{"compound": "Al2InPAs2", "space_group": "I-4m2, #119", "system": "P = 1 GPa", "method": "GGA-PBE", "m_e* [m_e]": 0.12}
{"compound": "In2GaSe3", "space_group": "C2/m", "method": "r²SCAN", "m_e* [m_e]": 0.20}
{"compound": "ordered Mg0.4Zn0.6O", "space_group": "Imm2, #44", "system": "(001) in-plane biaxial strain of +0.5%", "method": "GGA-PBEsol", "m_e* [m_e]": 0.24}
{"compound": "CO2", "space_group": "P6222, #180", "method": "GGA-PBEsol", "m_e* [m_e]": 1.18}
{"compound": "InAlN2", "space_group": "R3m", "system": "on the lattice of InGaN2", "method": "r²SCAN", "m_e* [m_e]": 0.15}
{"compound": "GaAlIn4Se3S3", "space_group": "Cm, #8", "system": "P = 1.5 GPa", "method": "r²SCAN", "m_e* [m_e]": 0.32}
{"compound": "ordered Ga0.5Al0.5P", "space_group": "P3m1, #156", "method": "GGA-PBE", "m_e* [m_e]": 0.32}
{"compound": "Si2GeO6", "space_group": "C2, #5", "method": "WC", "m_e* [m_e]": 0.55}